Computed values

According to PBEsol, CrRu6Pd2 (Immm) has a formation energy from the elements of 0.1 eV atom⁻¹.
According to rVV10, FeCuO (P4/nmm) (remark: not the ground state) has a formation energy from the elements of -0.5 eV atom⁻¹.
According to HSE06, Sr2Ni3RuGe4 (C222) has a formation energy from the elements of -0.5 eV atom⁻¹.
According to HSE06, RuIr3 (Pm-3m) (remark: doubtful: it includes the strain energy of another functional's geometry) has a formation energy from the elements of 0.0 eV atom⁻¹.